Computed values

Formula	Symmetry	Case	Theory	Remark	Defect formation energy [eV]
WMoSeTe3	P3m1	neutral W-on-Mo antisite, 24-atom cell, from the pure elements	LDA	doubtful: it includes the strain energy of another functional's geometry	0.49
GeNiPd	P4/nmm	neutral Ni_{Pd}, 24-atom cell, from the pure elements	r2SCAN+rVV10	-	0.84